Calculated properties

PBEsol predicts that Ge$_{5}$P$_{8}$Si (space group No. 6) has a mean distance between the phosphorus site and the 3 closest atoms of 2.341 Å.

r2SCAN gives SiGeP2O (space group P21) a mean distance between the phosphorus site and the 3 closest atoms of 2.281 Å.